compound & symmetry & case & theory & result \\
\hline
hexagonal Fe1 Se2 Ta1 Te2 & P$\bar{6}$m2, No. 187 & - & LDA & net moment 0.3 μB per atom \\
cubic Mn2 Zr1 & Fd$\bar{3}$m, No. 227 & at the lattice parameters of ZrV$_{2}$ & GGA-PBE & density of states within about 0.2 eV of the Fermi level 1.160 states/eV per atom; spin polarisation near the Fermi level 50.89 %; largest spin moment on one atom 1.288 μB \\